Computed values

r2SCAN+rVV10 shifted to the HSE06 gap gives the bismuth indium selenide BiIn3Se6 [P21/m, #11] a long-wavelength index of refraction of 3.22, an electronic part of the relative permittivity (ε_el) of 10.4, a n(589 nm) of 4.07, a Δn (long-wavelength limit) of 0.177, a Δn(589 nm) of 0.239 and a photon energy hν at the 1 per micron onset of direct absorption of 1.95 eV.
r2SCAN+U predicts that PbBi2Fe2TiO9 [Cmm2] has a Pb 6s electron count per atom (filled states) of 1.8, a centre of gravity of the occupied Pb 6s states with respect to the top of the valence band of -5.59 eV, a Pb 6p electron count per atom (filled states) of 1.0, a centre of gravity of the occupied Pb 6p states with respect to the top of the valence band of -3.17 eV, a Bi 6s electron count per atom (filled states) of 1.8 and a centre of gravity of the occupied Bi 6s states with respect to the top of the valence band of -8.67 eV.